crystal, symmetry, theory, spin splitting ΔEVB [meV], valence-band spin-splitting constant [eV Å], conduction-band spin splitting [meV], conduction-band spin-splitting coefficient α [eV Å]
K3Na(SeO3)2, "P-3m1, #164", r2SCAN + SOC, 0.00, 0.00, 0.00, 0.00
magnesium selenide (MgSe), "P4_2/mnm, #136", r2SCAN + SOC, 0.00, 0.00, 0.00, 0.00